Computed values

crystal; space group; system; theory; result
alpha-V2O5; Pmmn; Zr substituting for V, 1 in 8; r2SCAN meta-GGA; "total spin moment per cell 1 μB; maximum spin magnetic moment on a single atom 0.823 μB"
Mg2PdSn2; -; film with its surfaces parallel to the (101) planes, about 9 Å thick (on the ordered crystal's own axes), with Zn for the outermost Mg; r2SCAN meta-GGA; theoretical bandgap energy 0.00 eV
Ti2Fe; I4/mmm; (1 1 0) slab, 10.4 Å film; rMS-RPBEl; density of states within about 0.2 eV of the Fermi energy 0.885 states/eV per atom
ordered ZrTa0.5Nb0.5Te4; P-3m1; antimony atom occupying a tellurium lattice site (site 1 of 4), 1 in 24; rVV10; density of states within about 0.4 eV of the Fermi energy 0.541 states/eV per atom